Computed values

Cp adsorbed on Si-terminated PtSi(011) (axes b < a < c); optB88-vdW//rev-vdW-DF2 (remark: the same calculation in rev-vdW-DF2 missed its lab check); formation energy referenced to gas-phase CH4 and H2 4.82 eV
Si(111) with a full layer of H, one on each top Si atom, etch step (*Si)SiH(OH)2 → *SiH + Si(OH)2(g) (Si(OH)2 leaving), 1.15 nm² cell; rev-vdW-DF2//r²SCAN+rVV10 (remark: r2SCAN+rVV10 missed its lab check on barriers); reaction barrier 2.01 eV; reverse barrier from the adsorbed products 0.70 eV
InGaZnO4 in the amorphous state, O atom (bonded to 3 Ga; 3.32 Å from the defect) at an O vacancy (charge 0; the missing O was bonded to 1 In, 1 Ga and 2 Zn; nearest metals In at 1.7 Å, Zn at 1.9 Å, Zn at 2.1 Å, Ga at 2.6 Å and In at 3.3 Å); r²SCAN (remark: not checked against measurements; a learned potential made the glass; with the core hole its sign may differ); initial-state O 1s core-level binding energy shift relative to the O average in the defect-free film 0.75 eV; O 1s binding energy shift without final-state effects, relative to the same atom in the absence of the defect -0.05 eV
monoclinic HfO2 (No. 14), F_{O}-N_{O} pair, in its lowest form at each charge; HSE06 (remark: the pair may not be bound; the supercell may bias an open shell's anisotropy; not checked against measurements); minimum eigenvalue of the elastic dipole tensor P(q = +3), electron chemical potential at the VBM (positive for a defect that expands the host) -1.2 eV; middle eigenvalue of the elastic dipole tensor, charge state +3, E_F at the valence band maximum (positive for lattice expansion) 9.8 eV; highest principal component of the elastic dipole tensor, P_max (charge state +3, Fermi level at the valence band maximum, positive for expansion of the host) 13.7 eV
Ge-substituted InGaZnO4 (R3m, 11.1% of the Zn sublattice, 1.4×10²¹ cm⁻³), crystal with Ga and Zn in separate layers, periodic array of neutral dopants, at the undoped r2SCAN lattice, no spin-orbit coupling; r²SCAN (remark: not checked against measurements); penetration of the Fermi level into the conduction band of the impurity-free host with as many electrons in a uniform positive background 1.888 eV
clean W(110), N atom (bonded to 2 C, and to W of the surface) of intact adsorbed pyridine, coverage 0.88 per nm²; RPBE ΔSCF on r²SCAN+rVV10 geometries (remark: not checked against measurements); core-level N 1s binding-energy shift (relative to N bonded to 2 C in gaseous pyridine, after adding the adsorbate-free surface's work function) -1.77 eV
4H-SiC, Mn_{Si} center, 4H polytype, quasi-cubic (k) Si site, charge -2, 5 unpaired electrons, no free-carrier scattering, 1e20 defects/cm³; HSE06 (partly with r²SCAN force constants) + T-matrix and Boltzmann transport (remark: the same calculation in r2SCAN missed its lab check on dopants that give free carriers; the defect's scattering is probably a little low; leaves out scattering by the defect's spin or reorientation); in-plane (⊥ c) lattice thermal conductivity at 300 K 230 W/m-K; κ_L ∥ c at 300 K 199 W/m-K
surface obtained from clean α-Al2O3(0001) by exchanging 2.9 O/nm² for 2 Cl apiece, 1.37 nm² cell; HSE06//r²SCAN+rVV10; vacuum level shift relative to the unmodified surface, referenced to the electrostatic potential deep in the slab 2.72 eV
the gas-phase dissociative electron attachment e⁻ + PtBr(CO)2 → Pt(CO)2 + Br⁻; B2GP-PLYP-D3(BJ)//ωB97X-D3(BJ) (remark: not checked against measurements); thermodynamic energy threshold E_thr at 0 K -1.72 eV
Ir (No. 225), titanium replacing iridium at the intrinsic stacking fault on the (111) plane; r²SCAN (remark: this method missed its lab check); Δγ per 1% of sites (dilute random solution estimate) -26.1 mJ/m²
neutral loss of SiH3 on electron ionization of gaseous Si(SiH3)2 (products: Si(SiH3)⁺ + SiH3 + 2 e⁻); B2GP-PLYP-D3(BJ)//ωB97X-D3(BJ) (remark: not checked against measurements); thermodynamic energy threshold E_thr at 0 K 10.25 eV
inverse spinel Zn2SnO4 (No. 91), Bi_{Sn} center; DD-RSH-CAM (remark: spin-orbit coupling matters here, and is left out; the host's gap may be too wide; this method missed its lab check); charge-state transition level (+/-) referenced to the VBM 3.71 eV; charge-state transition level (+/-) under the CBM 1.07 eV